When C on Si's site near the interface of SiO2 on the polar faces of 4H-SiC (0.8 Å into the 4H-SiC from interface 1, the Si face, (0001), of 4H-SiC against SiO2, at a site bonded to 3 C + 1 O) is calculated with TASK (remark: one site in one model; a metastable level in HSE06; the same calculation in HSE06 missed its lab check), the thermodynamic transition level ε(0/-1) relative to the 4H-SiC valence band maximum is 2.41 eV.